crystal	space group	system	theory	spin-up minus spin-down electron count in the atom's Voronoi cell [electrons]
monoclinic hafnium oxide	P2_1/c, monoclinic	Sr–C defect pair (SrHf–CO), charge -1, spin 1/2, on the O site with 3 Hf at a mean 2.08 Å, about C1 symmetry, nucleus: Hf with 7 O at 2.04 to 2.23 Å, 3.11 Å from the atom with the most spin	PBEsol on HSE06 geometries	0.012